Computed values

r2SCAN+rVV10 on rescaled r2SCAN geometries predicts that S at a vacancy trap on the Pt sublattice of cubic PtAl2 [Fm-3m] (S coordinated by 8 Al, vacancy formation energy included, S referenced to S2 gas and removed Pt to elemental Pt) (remark: not checked against measurements) has an E_sol (no ZPE) of 0.43 eV and a solution energy E_sol with r²SCAN ZPE of 0.44 eV. RPBE on r2SCAN geometries gives a Re atom occupying a Ta lattice site in hexagonal TaSi2 [P6_222] (remark: not checked against measurements) a heat of solution of rhenium (references: bulk Re and bulk Ta) of 0.82 eV. RPBE on r2SCAN geometries gives Ni in an interstitial position in hexagonal Pd2Si [P-62m] (remark: not checked against measurements; it pushes an atom of Pd off its site) a Ni defect formation energy (reference: elemental bulk Ni) of 0.36 eV. optB86b-vdW on r2SCAN geometries gives a Ge atom occupying a Ta lattice site in trigonal Ta2N [P-31m] (remark: not checked against measurements) a heat of solution of germanium (references: bulk Ge and bulk Ta) of 3.20 eV. rev-vdW-DF2 on r2SCAN+rVV10 geometries gives one Kr atom in a-SnO2 (min.-energy site, 1 cell, d(center–nearest atom) = 1.86 Å in pristine glass, min. contact d(Kr···O) = 2.63 Å) (remark: not checked against measurements; a learned potential made the glass) an E_sol (vs. free gas, < 0 if bound) of 3.19 eV. PBEsol on r2SCAN geometries predicts that a Sb atom occupying a N lattice site in hexagonal TaN [P-6m2] (rich limits from the elemental reference phases or the onset of spontaneous vacancy formation, neglecting secondary compound phases) (remark: not checked against measurements) has a defect formation energy of dissolved Sb, Ta-rich chemical potentials, bulk Sb reference of 8.38 eV and a defect formation energy of dissolved Sb, N-rich chemical potentials, bulk Sb reference of 11.05 eV. r2SCAN predicts that a Bi atom occupying a Ni lattice site in cubic NiSi2 [Fm-3m] (remark: not checked against measurements) has a heat of solution of bismuth (references: bulk Bi and bulk Ni) of 7.83 eV. r2SCAN gives an Zn atom inserted into amorphous Zr41Si11N48 (starting positions at the largest voids, after relaxation, mean over sites) (remark: not checked against measurements; a learned potential made the glass; the glass settled further at some sites) a formation energy in the Zn-rich limit (bulk Zn reference) of 0.61 eV. r2SCAN gives a Ni atom occupying a Mo lattice site in hexagonal MoC [P-6m2] (rich limits from the elemental reference phases or the onset of spontaneous vacancy formation, neglecting secondary compound phases) (remark: not checked against measurements) a defect formation energy of dissolved Ni, Mo-rich chemical potentials, bulk Ni reference of 3.18 eV and a defect formation energy of dissolved Ni, C-rich chemical potentials, bulk Ni reference of 2.75 eV. r2SCAN predicts that a Nb atom occupying an Al lattice site in cubic IrAl [Pm-3m] (remark: not checked against measurements; the ideal crystal is unstable in this method; may not be converged with the cell's size) has a heat of solution of niobium (references: bulk Nb and bulk Al) of 2.39 eV. PBEsol on r2SCAN geometries gives an extra W atom in amorphous SiOₓ with x = 1.5 (charge +3, Fermi level at mid-gap, mean over cells' lowest sites) (remark: not checked against measurements; the glass is a bond-switching model; the glass settled further in some cells; charge or spin leaves the guest in some cells) a formation energy in the W-rich limit (bulk W reference) of 9.25 eV and a solution energy relative to a free tungsten atom of 0.11 eV. PBEsol on r2SCAN geometries predicts that an extra Y atom in amorphous Zr41Si11N48 (relaxed from the largest voids, mean over sites) (remark: not checked against measurements; a learned potential made the glass; an estimate, as the glass settled further at some sites) has a formation energy in the Y-rich limit (bulk Y reference) of -1.48 eV. r2SCAN predicts that an Os atom occupying a Ti lattice site in hexagonal TiB2 [P6/mmm] (rich limits from the elemental reference phases or the onset of spontaneous vacancy formation, neglecting secondary compound phases) (remark: not checked against measurements; may not be converged with the cell's size) has a defect formation energy of dissolved Os, Ti-rich chemical potentials, bulk Os reference of 4.65 eV and a defect formation energy of dissolved Os, B-rich chemical potentials, bulk Os reference of 1.29 eV. RPBE on r2SCAN geometries predicts that a Sc atom occupying a W lattice site in hexagonal WC [P-6m2] (rich limits from the elemental reference phases or the onset of spontaneous vacancy formation, neglecting secondary compound phases) (remark: not checked against measurements; may not be converged with the cell's size) has a defect formation energy of dissolved Sc, W-rich chemical potentials, bulk Sc reference of 1.76 eV and a defect formation energy of dissolved Sc, C-rich chemical potentials, bulk Sc reference of 1.35 eV. PBEsol on r2SCAN geometries gives an Ir atom inserted into amorphous Ta3N5 (q = +3, midgap Fermi level, mean over the most stable site in each supercell) (remark: not checked against measurements; a learned potential made the glass) a formation energy in the Ir-rich limit (bulk Ir reference) of -0.16 eV and a solution energy relative to a free iridium atom of -8.53 eV. optB86b-vdW on r2SCAN geometries gives an Au atom occupying a B lattice site in hexagonal NbB2 [P6/mmm] (remark: not checked against measurements) a heat of solution of gold (references: bulk Au and bulk B) of 4.25 eV.